First-principles data

LAK on r2SCAN geometries run on amorphous InGaZnO4 (cooled at 3 K/ps), O atom (bonded to 2 In and 1 Ga; to 2 In, 1 Ga and 1 Zn without the defect; 2.74 Å from the defect) at an O vacancy holding one H (charge +1; as H on metal; the missing O was bonded to 2 In and 2 Zn; nearest metals Zn at 1.9 Å, In at 2.0 Å, Zn at 2.3 Å, In at 2.4 Å and Ga at 3.4 Å) (remark: such values missed their lab check; a learned potential made the glass) finished: ¹⁷O quadrupolar coupling constant C_Q = -3.90 MHz
transition-state theory on r2SCAN+rVV10 run on clean GaAs(110), reaction Te(C2H5)2(g) → TeC2H5* + C2H5* (dissociative adsorption; TeC2H5 goes to the Ga atom and C2H5 to the As atom) at two bonded surface atoms (bare Ga and bare As), 1.35 nm² cell (remark: this method missed its lab check on barriers) finished: common logarithm of the rate constant in s⁻¹ for the adsorbed reactant to cross the barrier at 400 °C = -0.2, common logarithm of the rate constant in s⁻¹ for the adsorbed reactant to cross the barrier at 550 °C = 2.3, common logarithm of the rate constant in s⁻¹ for the adsorbed reactant to cross the barrier at 700 °C = 4.0
ωB97M-V/C-PCM//B3LYP-D4 run on aqueous F⁻/NH4⁺ cleavage of the Ge–Ge bond in GeH(GeH3)(OH)–GeH3, a cluster model for germanium, 3 further explicit waters, etchant at 1 mol/L, its parts already together, direct path with no adduct (remark: this method missed its lab check; no saddle was found, so a constrained structure stands in for it) finished: relative free energy of TS2 at 25 °C (Ge-O bond formation, separated reactants taken as zero) = 126.9 kJ/mol
hybrid DFT (HSE06) run on germanium interstitial (Ge_i) in the vicinity of the interface between HfO2/SiO2 and Si0.75Ge0.25(001) coherently strained to silicon, 1.4 Å into the amorphous SiO2 from interface 4, the lower (001) face of Si0.75Ge0.25 against SiO2, bonded to 3 O at charge +2, bonded to 1 H + 1 O + 2 Si at charge 0 (remark: one site in one model; one charge is only metastable; the defect moves or rebonds away from this site; not converged with the cell's size; this method missed its lab check) finished: ε(+2/0) − E_VBM, Si0.75Ge0.25 = -0.94 eV, trap level (+2/0) below EC of Si0.75Ge0.25 = 1.86 eV, Fermi level above the amorphous HfO2 VBM at which charge states +2 and 0 have equal formation energy = 2.56 eV, conduction band minimum of amorphous HfO2 minus the (+2/0) charge transition level = 2.99 eV, Fermi level above the amorphous SiO2 VBM at which charge states +2 and 0 have equal formation energy = 3.15 eV, conduction band minimum of amorphous SiO2 minus the (+2/0) charge transition level = 4.32 eV